We ran r2SCAN+rVV10 on DMAS on bare Re(0001) (adsorbed without dissociation, 0.95/nm²) (remark: this method missed its lab check) and found that its adsorption energy (negative if bound) is -3.65 eV.
We ran r2SCAN+rVV10 on the etch step (*Si)(*SiH)Si(OH)2 + OH(g) → Si-O-Si, with the radical bridging the two atoms whose bond has parted (OH• breaking the Si-Si chain bond; once the site has reacted with 1 H2O) on Si(110), with one H on each top Si atom (1.25 nm² cell) and found that its length of the new Si-O bond in the product is 1.77 Å.
We ran LAK on r2SCAN geometries on an H atom (neighbours Ga at 1.66 Å (which has 4 O), Ga at 1.75 Å (4 O); nearest O at 2.35 and 2.40 Å) at an O vacancy with one H 3.9 Å away (charge -1; as H on metal; the missing O was bonded to 1 In, 2 Ga and 1 Zn; the metals nearest to the vacant site are Ga at 1.8 Å, In at 2.0 Å, In at 2.2 Å, Zn at 2.5 Å and In at 3.2 Å) in In-Ga-Zn oxide (amorphous, 1:2:1 metal atomic ratio) (remark: such values missed their lab check, which had only other elements; a learned potential made the glass; the structure isn't a minimum in HSE06; metals trap two of the electrons, and in HSE06 such forms are almost never as stable as charge +1) and found that its quadrupole coupling C_Q of ²H is 0.092 MHz and its field-gradient asymmetry η is 0.12.
When In₂O₃:Nb (Ia-3, [Nb] = 4.8×10²⁰ cm⁻³, 1.56% of In sites) (periodic neutral impurity centers of point group 2, first coordination shell of 6 O, pristine r2SCAN lattice vectors, non-SOC calculation) is calculated with TASK on r2SCAN geometries (remark: not checked against measurements), the dopant scattering potential for electrons (rms matrix element times cell volume, between states 0.54 Å⁻¹ apart and 0.99 eV from the band edge) is 69 eV Å³.